DFT results

We ran r²SCAN+U on Co1 F9 V2 in No. 5 and found that its mean net atomic charge of Co from Bader analysis is 1.64 e, its mean net atomic charge of V from Bader analysis is 2.33 e and its mean net atomic charge of F from Bader analysis is -0.70 e.
We ran DFT-r2SCAN on Ca1 Ga1 Ge2 Rh1 in No. 119 and found that its mean net atomic charge of Ca from Bader analysis is 1.39 e, its mean net atomic charge of Rh from Bader analysis is -0.73 e, its mean net atomic charge of Ga from Bader analysis is 0.33 e and its mean net atomic charge of Ge from Bader analysis is -0.49 e.
When Ag4 Ge2 Si2 Y3 in No. 71 is calculated with DFT-r2SCAN, the mean net atomic charge of Y from Bader analysis is 1.70 e, the mean net atomic charge of Ag from Bader analysis is -0.46 e, the mean net atomic charge of Ge from Bader analysis is -1.15 e and the mean net atomic charge of Si from Bader analysis is -0.48 e.
We ran DFT-r2SCAN on Mg4 Pd1 Pt3 in No. 166 and found that its mean net atomic charge of Mg from Bader analysis is 1.62 e, its mean net atomic charge of Pd from Bader analysis is -1.16 e and its mean net atomic charge of Pt from Bader analysis is -1.78 e.
When Ir1 Th1 in No. 63 is calculated with DFT-r2SCAN, the mean net atomic charge of Th from Bader analysis is 1.70 e and the mean net atomic charge of Ir from Bader analysis is -1.70 e.
We ran DFT-r2SCAN on Al1 Ge2 Ru3 Sc3 in No. 189 and found that its mean net atomic charge of Sc from Bader analysis is 1.58 e, its mean net atomic charge of Ru from Bader analysis is -1.46 e, its mean net atomic charge of Al from Bader analysis is 1.69 e and its mean net atomic charge of Ge from Bader analysis is -1.02 e.
When C11H14N2O4 in P21 is calculated with r²SCAN+rVV10, the mean net atomic charge of C from Bader analysis is 0.29 e, the mean net atomic charge of H from Bader analysis is 0.08 e, the mean net atomic charge of O from Bader analysis is -0.86 e and the mean net atomic charge of N from Bader analysis is -0.50 e.
When Cs1 F5 Mn1 Rb1 in No. 47 is calculated with r²SCAN+U, the mean net atomic charge of Cs from Bader analysis is 0.93 e, the mean net atomic charge of Rb from Bader analysis is 0.92 e, the mean net atomic charge of Mn from Bader analysis is 2.02 e and the mean net atomic charge of F from Bader analysis is -0.77 e.